Crystal & System & Theory & Remark & Result \\
\hline
CH$_3$OH* dissociation into CH$_3$* and OH* on Ir(211) with 9.1 preadsorbed CO per nm² & surface cell area 1.09 nm² & RPBE//rev-vdW-DF2 & only an estimate, as no saddle converged & reverse E$_a$ relative to isolated adsorbed products 1.36 eV; energy of the activated complex relative to the reactant in the gas phase 2.55 eV; ΔE$_{TS}$ relative to the clean surface (gas-phase reference for both) 1.22 eV \\
reaction NiCl2* → NiCl* + Cl* on Ni-terminated δ-Ni2Si(100) (axes b < a < c) precovered with 5.7 Cl per nm² & surface cell area 1.05 nm² & optB88-vdW//rev-vdW-DF2 & the same calculation in rev-vdW-DF2 missed its lab check on clean surfaces' barriers; an adsorbed state may be short-lived; the saddle has no imaginary mode on a rigid slab & reverse E$_a$ relative to isolated adsorbed products 0.79 eV \\
elementary step SiH$_3$Cl* → SiH$_3$* + Cl* on NiSi(111) (Ni/Si termination) precovered with 1.9 cyclopentadienyl (Cp) per nm² & surface cell area 1.54 nm² & RPBE//rev-vdW-DF2 & - & reverse E$_a$ relative to isolated adsorbed products 1.67 eV; energy of the activated complex relative to the reactant in the gas phase 0.47 eV \\
SiH$_3$CH$_3$* → CH$_3$* + SiH$_3$* on tetragonal WSi$_2$(112) (Si-terminated) with 14.5 Si/nm² preadsorbed & surface cell area 1.24 nm² & r²SCAN+rVV10//rev-vdW-DF2 & the same calculation in rev-vdW-DF2 missed its lab check on clean surfaces' barriers; the surface itself rearranges; an adsorbed state may be short-lived; the layer rearranges into a lower form than its reference; the search may have missed a lower arrangement of the layer & reverse E$_a$ relative to isolated adsorbed products 3.44 eV \\
reaction SiH3CH3* → CH3* + SiH3* on Si-terminated NbSi2(10-12) precovered with 7.8 CH3 per nm² & surface cell area 1.53 nm² & rev-vdW-DF2 & this method missed its lab check on clean surfaces' barriers; the surface itself rearranges; the layer rearranges into a higher form than its reference, and a lower one may exist; the barrier may be far too high, as the path may not begin at the reactant's lowest pose; may include a further rebuilding of the surface; only an estimate, as no saddle converged & reverse E$_a$ relative to isolated adsorbed products 1.04 eV \\
MoCl* → Mo* + Cl* on Si-terminated Mo$_3$Si(110) with 5.9 O/nm² precoverage & surface cell area 1.35 nm² & r²SCAN+rVV10//rev-vdW-DF2 & the same calculation in rev-vdW-DF2 missed its lab check on clean surfaces' barriers; the layer rearranges into a higher form than its reference, and a lower one may exist; the barrier may be too high, as the path starts above the reactants' lowest state & reverse E$_a$ relative to isolated adsorbed products 0.28 eV \\
dissociation of adsorbed NH$_3$ into adsorbed NH$_2$ and H on F-precovered Rh(111) (11.9 F atoms per nm²) & surface cell area 1.01 nm² & r²SCAN+rVV10//rev-vdW-DF2 & the same calculation in rev-vdW-DF2 missed its lab check on clean surfaces' barriers; the layer rearranges into a higher form than its reference, and a lower one may exist; the slab's lower magnetic state isn't used & reverse E$_a$ relative to isolated adsorbed products 0.54 eV \\
Cl loss from SiH$_3$Cl* to give SiH$_3$* and Cl* on the Si-terminated (10$\bar{1}$2) facet of TaSi$_2$ already carrying 6.5 I adatoms per nm² & surface cell area 1.53 nm² & rev-vdW-DF2 & this method missed its lab check on clean surfaces' barriers; the surface itself rearranges; the layer rearranges into a higher form than its reference, and a lower one may exist; an adsorbed state may be short-lived; the barrier may be far too high, as the path may not begin at the reactant's lowest pose; the search may have missed a lower arrangement of the layer & reverse E$_a$ relative to isolated adsorbed products 0.73 eV \\